First-principles data

We ran r²SCAN+rVV10 on the band of the antisymmetric C-H stretch of CH3 bonded to C (6 modes per cell) at the reacting site after the step O-H* + Si(OEt)4 → O-Si(OEt)3* + EtOH on a-InGaZnO$_4$ with 6.9 surface OH sites per nm² (1.2 nm² supercell) (remark: one small patch, and a learned potential made the glass; the product may have lower forms) and found that its average length of the stretching bonds is 1.094 Å and its longitudinal Cartesian force constant between the bonded atoms is 29.7 eV/Å².

We ran rev-vdW-DF2 on the band of the Hf-O stretch of OH bonded to Hf (mixed with the motion of the slab's own bonds; the highest in wavenumber of 3 such; one mode per cell) at the reacting site before the step Hf-O-H* + SiH(NMe2)3 → Hf-O-SiH(NMe2)2* + HNMe2 (earlier: HfCl4 binds at O-H and loses Cl as HCl, then H2O replaces the grafted group's Cl with OH, releasing HCl (three times)) on α-cristobalite SiO$_2$(101) with a single-silanol density of 4.9 nm⁻² (1.6 nm² supercell) and found that its average length of the stretching bonds is 1.925 Å.

We ran DFT (PBEsol) on the band of the antisymmetric C-H stretch of CH3 bonded to Si (6 modes per cell) at the reacting site before the step SiMe3* → SiMe2* + Me* (earlier: SiMe3(NMe2) dissociates at its bond to NMe2) on clean Ir(111) surface (1.0 nm² supercell) and found that its average length of the stretching bonds is 1.105 Å.

When the band of the Si-H stretch of SiH bonded to three Si (one mode per cell) at the reacting site after the step Si2H6(g) → Si2H5* + H* (at two neighbouring top atoms (bare Si and bare Si)) on otherwise hydrogen-terminated Si(111) surface (1.2 nm² supercell) is calculated with DFT (PBEsol) (remark: the product may have lower forms), the average length of the stretching bonds is 1.509 Å.